DFT results

We ran PBEsol (partly with r²SCAN force constants) + T-matrix and Boltzmann transport on Ir on Ge's site in diamond-cubic Ge [Fd-3m] (neutral, 1 unpaired electron, 1e20 defects/cm³) (remark: the same calculation in r2SCAN missed its lab check; leaves out scattering by the defect's spin or reorientation; from a small supercell, whose images affect the defect strongly; the host's gap nearly or wholly closes in this functional; sensitive to a small gap between the defect's levels) and found that its mean phonon-defect scattering rate from the force-constant change alone (0.5 THz) is 0.17 ns⁻¹, its mean phonon-defect scattering rate from the force-constant change alone (1 THz) is 4.3 ns⁻¹, its mean phonon-defect scattering rate from the force-constant change alone (1.5 THz) is 87 ns⁻¹, its mean phonon-defect scattering rate from the force-constant change alone (2 THz) is 58 ns⁻¹, its mean phonon-defect scattering rate from the force-constant change alone (3 THz) is 64 ns⁻¹ and its mean phonon-defect scattering rate from the force-constant change alone (4 THz) is 6.4 ns⁻¹.